compound  symmetry  case  method  remark  surface energy per unit area [J m⁻²]
L11 CuNi(11-20) slab  -  7.5 Å thick  PET-OMat-S (machine-learned potential)  -  2.15
FeB-type titanium monosilicide(100) slab  Pnma  13.1 Å thick  PW91  doubtful: it includes the strain energy of another functional's geometry  2.40